Simulation summary

When a defect pair of N-site S and a vacant Al site in wurtzite AlN (P63mc) (charge +1, spin 3/2, about Cs symmetry, nucleus: Al with 4 N at 1.88 to 1.90 Å, 1.88 Å from the atom with the most spin) is calculated with r2SCAN on HSE06 geometries (remark: the ground state is unsure), the ²⁷Al C_Q is 3.44 MHz and the integrated spin magnetization in the atom's Voronoi volume is -0.005 electrons.